Computed values

Q: What does r2SCAN meta-GGA give for Ga2AlNAs2 [Cm]?
A: The density of states within about 0.4 eV of the Fermi energy is 0.027 states/eV per atom.

Task: estimate the r2SCAN meta-GGA result for a Br-on-O substitution in delafossite CuInO<sub>2</sub> [R-3m] (substituted fraction x = 1/14).
Answer: lattice constant a 3.366 angstrom, c-axis length 17.80 angstrom, avg. dopant–NN distance 2.126 angstrom and relative change in volume per atom 5.850 %

Task: estimate the r2SCAN+D3(BJ)-ATM result for a neutral missing Rh atom in tetragonal Ge<sub>2</sub>MgRh<sub>2</sub>Sr [P4mm] (24-atom supercell).
Answer: density of states within about 0.4 eV of the Fermi energy 0.408 states/eV per atom

Task: estimate the HSE06 hybrid DFT result for zinc-blende PoZn.
Answer: lattice constant a 6.353 angstrom, calculated density 7.106 g/cm3, average nearest-neighbour interatomic distance 2.751 angstrom and shortest interatomic contact 2.751 angstrom
In the lab, it shows a = 6.309 Å (sphalerite, 298 K) and a density of 7.2 g/cm³ (sphalerite).

Task: estimate the r2SCAN meta-GGA result for a Lu-on-La substitution in cubic AuInLaSr [F-43m] (substituted fraction x = 1/8).
Answer: substitution energy E<sub>sub</sub> 0.4 eV

Q: What does r2SCAN meta-GGA give for a Zn-on-Al substitution in tetragonal Al<sub>2</sub>La<sub>3</sub>Mg [P4/mmm] (substituted fraction x = 1/8)?
A: The lattice constant a is 3.813 angstrom, the c-axis length is 11.92 angstrom, the average of the 8 shortest interatomic distances from the doping site is 3.260 angstrom and the relative change in volume per atom is -0.393 %.

Task: estimate the GGA-PBEsol result for an Au-on-Fe substitution in tetragonal FePt<sub>2</sub>Zn [P4/mmm] (substituted fraction x = 1/8).
Answer: substitution energy E<sub>sub</sub> 0.9 eV

Task: estimate the r2SCAN+D3(BJ) result for monoclinic Ga<sub>2</sub>In<sub>6</sub>S<sub>2</sub>Se<sub>3</sub>Te<sub>3</sub> [Cm] (remark: doubtful: it includes the strain energy of another functional's geometry).
Answer: formation energy -0.6 eV atom⁻¹

Q: What does r2SCAN meta-GGA give for an In-on-Cd substitution in monoclinic CdNaTe<sub>2</sub>Tl [C2/m] (substituted fraction x = 1/6)?
A: The substitution energy E<sub>sub</sub> is 0.8 eV.

Q: What does GGA-PBEsol give for a Hf-on-Ti substitution (6-fold site) in cubic Cu<sub>2</sub>OTi<sub>4</sub> [Fd-3m] (substituted fraction x = 1/16)?
A: The substitution energy E<sub>sub</sub> is 0.4 eV.

Q: What does r2SCAN meta-GGA give for Sr substituting for Ca in Ca2PdZn4Si3 [P-4m2] (1 in 8)?
A: The lattice constant a is 4.099 angstrom, the c-axis length is 10.66 angstrom, the average of the 16 shortest interatomic distances from the doping site is 3.280 angstrom and the relative change in volume per atom is 0.999 %.

Q: What does PBEsol+DMFT give for tetragonal Fe<sub>7</sub>Ni<sub>6</sub>Pt [P4/mmm]?
A: The largest long-lived d-shell local moment in the paramagnetic state is 2.247 μB and the largest unscreened (instantaneous) d-shell local moment is 2.605 μB.

Task: estimate the DFT-LDA result for an ultrathin sheet of monoclinic Br<sub>2</sub>NbO [C2] (layer count 1).
Answer: electron affinity χ 4.8 eV

Q: What does r2SCAN+D3(BJ) give for ZnSbN [Cm] (remark: doubtful: the average over energy may be far from the value at the Fermi level itself, and can even change the other way)?
A: The density of states within about 0.4 eV of the Fermi energy is 0.168 states/eV per atom.

Q: What does r2SCAN meta-GGA give for Mo substituting for Zr in Ba2ScZrO6 [Fm-3m] (1 in 4) (remark: doubtful)?
A: The substitution energy E<sub>sub</sub> is -0.3 eV.

Task: estimate the MACE-MPA-0 (machine-learned potential) result for a neutral missing Tl atom in monoclinic Li<sub>2</sub>S<sub>4</sub>ThTl<sub>2</sub> [C2/m] (36-atom cell, chemical potentials of the pure elements).
Answer: defect formation enthalpy ΔH<sub>f</sub> 0.9 eV

Q: What does PET-MAD-S 1.6 (machine-learned potential) give for BaTeSe [Imm2]?
A: The cell volume per atom is 36 A^3/atom.

Task: estimate the r2SCAN meta-GGA result for Au substituting for Zn in CdZnSi2As4 [I-4] (1 in 8) (remark: doubtful: the moment doesn't fit the electron count, so bands are partly filled on this k-mesh).
Answer: total magnetization of the cell 0.750 μB and maximum site-projected spin moment 0.112 μB

Q: What does DFT-LDA give for cubic F<sub>6</sub>NaRh(001) [Fm-3m] (slab thickness = 12.5 Å) (remark: doubtful: it includes the strain energy of another functional's geometry)?
A: The surface energy is 0.2 J m-2.

Task: estimate the HSE06 hybrid DFT result for Ba2TaRuO6 [Fm-3m].
Answer: maximum site-projected spin moment 0.829 μB

Q: What does PET-OMat-S (machine-learned potential) give for CsKHf2Te4 [Pm]?
A: The cell volume per atom is 33 A^3/atom.

Q: What does r2SCAN+rVV10 give for a Cu-on-Rh substitution in tetragonal Co<sub>2</sub>NbRh [P4/mmm] (substituted fraction x = 1/8) (remark: doubtful: the cells may differ in a second way, such as a distortion that only some of them made, so their differences needn't come from the stated change)?
A: The density of states within about 0.4 eV of the Fermi energy is 0.754 states/eV per atom.

Q: What does r2SCAN meta-GGA give for orthorhombic Bi<sub>3</sub>Cu<sub>4</sub>Ge<sub>2</sub>Hf<sub>4</sub>SbSi<sub>2</sub> [Fmm2]?
A: The formation energy is -0.2 eV atom⁻¹.

Task: estimate the HSE06 hybrid DFT result for neutral interstitial N in orthorhombic AsMgRu [Pnma] (24-atom cell, chemical potentials of the pure elements) (remark: doubtful: it includes the strain energy of another functional's geometry).
Answer: defect formation enthalpy ΔH<sub>f</sub> 1.4 eV

Q: What does r2SCAN meta-GGA give for Y2Co2Ga [C2/c]?
A: The lattice constant a is 9.278 angstrom, the lattice parameter b is 5.375 angstrom, the c-axis length is 7.596 angstrom, the calculated density is 6.614 g/cm3, the average nearest-neighbour interatomic distance is 2.560 angstrom and the angle β between the conventional lattice vectors a and c is 104.4 degrees.

Q: What does vdW-DF3-opt2 give for SnCd2HgS4 [I-4]?
A: The calculated energy gap is 0.8 eV.

Q: What does optB88-vdW give for a Cu-on-Hg substitution in monoclinic CdHgSe<sub>4</sub>Zn<sub>2</sub> [Pm] (substituted fraction x = 1/4) (remark: doubtful)?
A: The total magnetization of the cell is 0.266 μB and the maximum site-projected spin moment is 0.066 μB.

Q: What does HSE06 hybrid DFT give for rhombohedral P<sub>3</sub>Sb [R3]?
A: The Hill-averaged shear modulus G<sub>H</sub> is 20.61 GPa, the Hill-averaged Young's modulus is 51.87 GPa, the elastic stiffness constant C<sub>11</sub> is 68.99 GPa, the elastic stiffness constant C<sub>12</sub> is 30.44 GPa, the elastic stiffness constant C<sub>13</sub> is 21.52 GPa and the elastic stiffness constant C<sub>33</sub> is 46.32 GPa.

Task: estimate the r2SCAN+rVV10 result for a Sc-on-Ti substitution in cubic CoFeTiV [F-43m] (substituted fraction x = 1/8) (remark: doubtful).
Answer: substitution energy E<sub>sub</sub> 0.6 eV

Task: estimate the GGA-PBEsol result for the (110) surface of BiNbO4 [Cmc21] (3.8 Å film).
Answer: surface energy 0.4 J m-2

Task: estimate the r2SCAN meta-GGA result for tetragonal Au<sub>6</sub>Cu [I4/mmm] (remark: doubtful: the cells may differ in a second way, such as a distortion that only some of them made, so their differences needn't come from the stated change).
Answer: density of states within about 0.4 eV of the Fermi energy 0.282 states/eV per atom

Q: What does HSE06 hybrid DFT give for a neutral Hf vacancy (site 1 of 3) in a sheet of Hf3ZrS2Se6 (36-atom cell, from the pure elements) (remark: doubtful: it includes the strain energy of another functional's geometry)?
A: The defect formation enthalpy ΔH<sub>f</sub> is 8.8 eV.